First-principles data

## Y3Pd3Zn2Cd (Amm2)
AM05 results
remark: doubtful: it includes the strain energy of another functional's geometry
energy of formation: -0.69 eV per atom

## KHI2 (I4/mcm)
PBEsol0 results
elastic constant C44: 4.08 GPa
Poisson's ratio (Hill average): 0.271
longitudinal speed of sound in a polycrystal: 2.278 km/s
transverse speed of sound in a polycrystal: 1.277 km/s
elastic Debye temperature: 131.2 K

## SrPuO4 (R-3m), (11-20) surface, 5.8 Å film
HSE06 results
remark: doubtful: it includes the strain energy of another functional's geometry
surface energy: 0.50 J/m²

## CaCu2O4 (Pmna), zinc at the copper position (Zn_Cu), 1/8 substitution
DD-r2SCANH results
calculated widest gap near the Fermi level: 1.880 eV
calculated gap between filled and empty levels: 1.880 eV
net spin moment of the cell: 1 μB
largest spin moment on one atom: 0.282 μB